{"formula": "MgSnSiO5", "sg": "Amm2", "case": "+2.4% uniaxial strain along [001]", "xc": "r²SCAN", "maximum first-shell Si–neighbour separation r_max [Å]": 1.948, "average lateral strain [%]": -0.882}
{"formula": "TaWSe4", "sg": "P-6m2", "case": "+4.5% biaxial strain in the (0001) plane", "xc": "rev-vdW-DF2", "lattice constant a [Å]": 3.528, "lattice parameter c [Å]": 12.77, "mass per unit volume [g/cc]": 8.212, "avg. NN distance r_NN [Å]": 2.610, "smallest first-neighbour distance of selenium [Å]": 2.596, "maximum first-shell Se–neighbour separation r_max [Å]": 2.625, "experimental value": "unstrained W0.50Ta0.50Se2 (alloy, CdCl2 type, R-3m): density = 8.999 g/cm³ (powder, X-ray density)"}
{"formula": "Al3InN4", "sg": "R-3m", "case": "at 20 GPa", "xc": "vdW-DF-cx", "calculated VBM–CBM gap [eV]": 3.3}
{"formula": "SnGe7Se5Te3", "sg": "Pm", "case": "+3% biaxial strain in the (001) plane", "xc": "rev-vdW-DF2", "average volume per atom [Å³/atom]": 27}
{"formula": "Sr2SbCoO5", "sg": "Ima2", "xc": "PBE+U", "highest spin magnetic moment among all atomic sites [μ_B]": 2.620}
{"formula": "MgZnSnGeO6", "sg": "R3", "case": "at 2 GPa", "xc": "PBEsol", "average volume per atom [Å³/atom]": 11}
{"formula": "Cs2PbO3", "sg": "Cmcm", "case": "+3% biaxial strain in the (001) plane", "xc": "PBE", "E_strained − E_unstrained [meV/atom]": 9.106, "mean in-plane normal stress in the tension-positive convention [GPa]": 1.910}
{"formula": "InSbSeTe2", "case": "two-dimensional (2D) nanosheet", "xc": "PBE", "remark": "doubtful", "EA [eV]": 4.3}